Computed values

## orthorhombic La4PdSi3 (No. 25)
r2SCAN meta-GGA results
states at the Fermi level: 0.62 per eV per atom

## ZnGa3ON3 (P1)
r2SCAN meta-GGA results
electrons per atom (filled shells, Zn 3d): 9.9
band centre from the valence band top (filled shells, Zn 3d): -5.27 eV
electrons per atom (filled shells, Ga 4s): 0.7
band centre from the valence band top (filled shells, Ga 4s): -7.31 eV
electrons per atom (filled shells, Ga 4p): 0.9
band centre from the valence band top (filled shells, Ga 4p): -3.61 eV